Calculated properties

Within LDA, a (11-20) slab of barium tantalum rhodium oxide (BaTaRhO6) in P312, No. 149 (10.5 Å film) is found to have a maximum local spin moment of 0.570 μB.
Substitutional Ti on the Cu site (Ti_Cu) in delafossite LaCuO2 (1 in 8) was studied in r2SCAN (remark: doubtful: differences from other cells or methods may come from unequal k-meshes, smearings or other settings), where its maximum local spin moment equals 1.223 μB.
indium iron selenide (In15FeSe16) in P3m1, No. 156 was studied in HISS, where its maximum local spin moment equals 3.767 μB.
Within r2SCAN, CdFeC2O6 in R-3, No. 148 is found to have a maximum local spin moment of 3.676 μB.